| crystal | system | functional | remark | result |
|---|---|---|---|---|
| SiF2/CoSi2(111) adsorption system, bare substrate with Si-Co-Si trilayer termination | coverage 0.91 per nm², intact | r²SCAN+rVV10 | not checked against measurements | adsorption energy E_ads (negative = exothermic) -2.76 eV |
| a-InGaZnO4 obtained at a quenching rate of 270 K ps⁻¹ | O atom (of a hydroxyl; neighbours In at 2.31 Å (which has 4 O), In at 2.40 Å (6 O), In at 2.46 Å (7 O), In at 2.57 Å (6 O); H at 0.976 Å; 0.98 Å from the defect) at interstitial H (charge -1; as a hydroxyl; nearest metals Zn at 2.3 Å, In at 2.5 Å, In at 2.6 Å, In at 2.7 Å and In at 2.9 Å) | HSE06 on r²SCAN geometries | such values missed their lab check; a learned potential made the glass; metals trap two of the electrons, and in HSE06 such forms are almost never as stable as charge +1 | ¹⁷O QCC (C_Q) -4.95 MHz; asymmetry parameter of the nuclear quadrupole interaction 0.31 |